Simulation summary

Formula	Symmetry	System	Method	Remark	Highest-frequency Γ mode without LO–TO splitting [cm^-1]
PbSn₅S₆	C2/m	-	DFT (LDA)	without LO-TO splitting	229
KRbTl₂O₂	Cm	-2.4% biaxial strain parallel to (010), zero out-of-plane strain	r²SCAN+D3(BJ)	without LO-TO splitting	388